Calculated properties

| crystal | space group | system | theory | remark | result |
|---|---|---|---|---|---|
| InGa2As3 | Cc | In vacancy, in the growth that favours it most | r²SCAN+rVV10 with HSE06 band edges | - | formation energy in the +1 charge state with the Fermi level at the valence band maximum 2.01 eV; formation energy in the 0 charge state with the Fermi level at the valence band maximum 2.72 eV; formation energy in the -1 charge state with the Fermi level at the valence band maximum 3.49 eV; formation energy in the -3 charge state with the Fermi level at the valence band maximum 4.34 eV |
| Ba2Ta6O15(TeO3)2 | C2/m | (20-1) surface, ending in half a plane of O over 3 O, from the bulk band edges | HSE06 | - | ionization energy 7.7 eV |
| SrAu2InAl | P4/nmm | (112) surface, ending in Al over Au | r²SCAN | - | WF 3.7 eV |
| BaCuBi | P63/mmc | (10-12) surface, ending in CuBi over 2 Ba | r²SCAN+rVV10 | - | directionally averaged tensile surface stress 0.2 N/m |
| BiSb7Te12 | C2/m, monoclinic | Sb_i center, defect formation energy minimized over growth conditions | r²SCAN+rVV10 with HSE06 band edges | further charges may be stable | formation energy in the +3 charge state with the Fermi level at the valence band maximum 1.16 eV; formation energy in the +1 charge state with the Fermi level at the valence band maximum 1.87 eV |
| zincblende gallium monoarsenide | - | Fe_Ga center, defect formation energy minimized over growth conditions | r²SCAN with HSE06 band edges | - | formation energy in the +1 charge state with the Fermi level at the valence band maximum 1.51 eV; formation energy in the 0 charge state with the Fermi level at the valence band maximum 0.91 eV; formation energy in the -1 charge state with the Fermi level at the valence band maximum 1.57 eV; formation energy in the -2 charge state with the Fermi level at the valence band maximum 3.09 eV |
| Ba2Sn | Pnma | Ba vacancy, site 4c at 0.02 0.25 0.18 | HSE06 | - | charge-state transition level (0/−) referenced to the VBM 0.00 eV; charge-state transition level (0/−) under the CBM 0.36 eV; charge-state transition level (−/2−) referenced to the VBM 0.03 eV; charge-state transition level (−/2−) under the CBM 0.34 eV |
| CaTi2O5 | Pbam, orthorhombic | Li_Ca center, defect formation energy minimized over growth conditions | r²SCAN with HSE06 band edges | further charges may be stable | formation energy for EF in the middle of the band gap 1.14 eV |